SrNbIr(100) slab (space group #129), slab thickness = 11.3 Å by DFT-LDA (remark: doubtful: it includes the strain energy of another functional's geometry) => surface energy σ 1.51 J m-2